Calculated properties

B2 ScRh (Pm-3m) / phonons alone in PBEsol, at 300 K / electron mean free path at 300 K 47.7 nm